Computed values

| Formula | Space group | Method | Magnetic moment [μ_B/atom] |
|---|---|---|---|
| CoCuSc2Sn2 | P3m1, trigonal | r2SCAN | 0.00 |